YScN2 (P3m1), neutral Li in an interstitial position, 36-atom host supercell, chemical potentials taken from the elemental phases by vdW-DF-C09 (remark: doubtful: it includes the strain energy of another functional's geometry) -> defect formation energy 1.77 eV
B1 AgBr, neutral Br vacancy, supercell size: 32 atoms, chemical potential limit: Ag-rich by SCAN (remark: doubtful: it includes the strain energy of another functional's geometry) -> defect formation energy 0.53 eV
Au3PS3 (R3c), neutral S-on-P antisite, 28-atom host supercell, chemical potentials taken from the elemental phases by PBEsol -> defect formation energy 1.30 eV
Bi4Te2Se (R-3m), neutral Bi-on-Te antisite, 28-atom cell, from the pure elements by PBE+D4 (remark: doubtful: it includes the strain energy of another functional's geometry) -> defect formation energy 0.63 eV
W3MoSe5Te3 (P3m1), neutral Te-on-W antisite (site 2 of 3), 36-atom host supercell, chemical potentials taken from the elemental phases by optB88-vdW -> defect formation energy 3.36 eV
TiRu2Al (P4/mmm), neutral Ru vacancy, 32-atom host supercell, chemical potentials taken from the elemental phases by r2SCAN -> defect formation energy 2.52 eV
Cd2Zn3S5 (Cm), neutral interstitial Cd, 30-atom host supercell, chemical potentials taken from the elemental phases by LDA (remark: doubtful: it includes the strain energy of another functional's geometry) -> defect formation energy 2.64 eV
Al2Se2ClBr (Pmm2), neutral Li in an interstitial position, 24-atom supercell, -1.2% in-plane biaxial strain, (001)-oriented in the ordered crystal's frame, pure-element reservoirs by PBE+D3(BJ) -> defect formation energy -0.53 eV
WSeS (P-3m1), neutral Se vacancy (site 2 of 2), 36-atom cell, from the pure elements by rev-vdW-DF2 (remark: doubtful: it includes the strain energy of another functional's geometry) -> defect formation energy 2.49 eV
BeZn2S2Te (Imm2), neutral Zn vacancy (next to 4 S), 30-atom host supercell, chemical potentials taken from the elemental phases by r2SCAN (remark: doubtful: it includes the strain energy of another functional's geometry) -> defect formation energy 3.17 eV
WMoS2Se2 (Cm), neutral S-on-W antisite, 36-atom host supercell, chemical potentials taken from the elemental phases by r2SCAN+rVV10 (remark: doubtful: it includes the strain energy of another functional's geometry) -> defect formation energy 6.30 eV
TaSi2C3 (P3m1), neutral Ta-on-Si antisite (site 4 of 4), 48-atom host supercell, chemical potentials taken from the elemental phases by PBEsol -> defect formation energy 0.74 eV
LiF (Fm-3m), neutral Li vacancy, supercell size: 32 atoms, chemical potential limit: Li-rich by PET-OMat-S (machine-learned potential) -> defect formation energy 6.23 eV
Sc4InN5 (R-3m), neutral N vacancy (site 1 of 3), 30-atom cell, from the pure elements by r2SCAN -> defect formation energy 4.18 eV
HfWN2 (P3), neutral W-on-Hf antisite (6-fold site), 36-atom host supercell, chemical potentials taken from the elemental phases by PBE -> defect formation energy 4.40 eV
Li2SiO3 (Cmc2_1), neutral interstitial O, 48-atom host supercell, chemical potentials taken from the elemental phases by SevenNet-0 (machine-learned potential) -> defect formation energy 1.88 eV